Calculated properties

W3MoB8 in P3m1, No. 156, +1.6% uniaxial strain along [0001], other dimensions held; MACE-MPA-0 (machine-learned potential); energy relative to the unstrained cell: 4.373 meV/atom; uniaxial stress, positive in tension: 9.232 GPa
In2GaAs3 in I-4m2, +3% biaxial strain in the (001) plane; PET-OMAD-S (machine-learned potential); energy relative to the unstrained cell: 9.816 meV/atom; mean in-plane stress, positive in tension: 1.959 GPa
hafnium(IV) silicate (HfSiO4) in F-43m, No. 216, -1.5% biaxial strain in the (001) plane; DFT-PBE; energy relative to the unstrained cell: 2.568 meV/atom; mean in-plane stress, positive in tension: -1.128 GPa
Ba2LaNbO6 in C2/m, No. 12, -0.8% biaxial strain in the (010) plane; DFT (r2SCAN); energy relative to the unstrained cell: 1.544 meV/atom; mean in-plane stress, positive in tension: -1.923 GPa